formula & space group & system & method & remark & result \\
\hline
As2 Ga5 N2 P1 & R3m & S incorporated on the As sublattice (S_As) (site 2 of 2), substitution level 1/8 & r2SCAN & - & a 3.658 angstrom; c lattice constant 45.02 angstrom; average distance from the impurity site to the 4 nearest atoms 2.397 angstrom; relative change in mean atomic volume -0.306 % \\
Co2Zn2Ga & P4/mbm & - & PBEsol & - & electronic density of states near the Fermi level (within about 0.2 eV) 0.437 states/eV per atom; arithmetic mean of the Voigt and Reuss shear moduli 61.86 GPa; VRH Young's modulus 163.0 GPa; C11 233.3 GPa; C12 148.0 GPa; C13 105.1 GPa \\
Co1 Ir3 Ni2 Y6 Zn3 & Imm2 & - & r2SCAN & - & E_f -0.63 eV per atom \\
Au1 Cu1 In1 Sn3 & P3m1 & neutral Au vacancy defect (Vac_Au) (next to 1 Au, 1 In and 6 Sn), vs. pure elements, 36 atoms/cell & vdW-DF-C09 & doubtful: it includes the strain energy of another functional's geometry & energy of formation 0.45 eV \\
Co3 Ge1 Ni1 Si1 & Pmn2₁ & - & r2SCAN+rVV10 & - & electronic density of states near the Fermi level (within about 0.4 eV) 0.512 states/eV per atom; spin polarisation of the electronic states near the Fermi level -26.02 %; largest single-site spin moment (m_max) 1.149 μ_B \\
A15 Nb₃Ir & - & Re incorporated on the Nb sublattice (Re_Nb), substitution level 1/24 & PBEsol & - & electronic density of states near the Fermi level (within about 0.4 eV) 0.797 states/eV per atom \\
Cd1 Hg1 Mg2 Se4 & P3m1 & In incorporated on the Cd sublattice (In_Cd), substitution level 1/4 & r2SCAN & - & a 4.313 angstrom; c lattice constant 13.94 angstrom; average distance from the impurity site to the 4 nearest atoms 2.669 angstrom; relative change in mean atomic volume 1.085 % \\
La2Pt3InGe4 & P-4m2 & - & HSE06 & - & electronic density of states near the Fermi level (within about 0.4 eV) 0.276 states/eV per atom \\
Pb8 S3 Se1 Te4 & R-3m & neutral Se-on-S antisite (Se_S), cell size N_atoms = 32 & PBEsol & - & calculated largest gap near EF 0.375 eV; calculated HOMO-LUMO energy gap ΔEHL 0.375 eV \\
Sc2Ga2GeO8 & C2/m & neutral Sc vacancy, 26-atom cell & HSE06 & - & calculated largest gap near EF 2.375 eV; calculated HOMO-LUMO energy gap ΔEHL 2.375 eV; net magnetic moment of the simulation cell (spin only) 3 μ_B; largest single-site spin moment (m_max) 0.832 μ_B \\
Ca2In3 & Fdd2 & - & r2SCAN+rVV10+SOC & - & electronic density of states near the Fermi level (within about 0.2 eV) 0.419 states/eV per atom \\
chalcopyrite ZnGeAs₂ & - & Re incorporated on the Zn sublattice (Re_Zn), substitution level 1/8 & r2SCAN & - & a 5.681 angstrom; c lattice constant 11.25 angstrom; average distance from the impurity site to the 4 nearest atoms 2.371 angstrom; relative change in mean atomic volume 0.677 % \\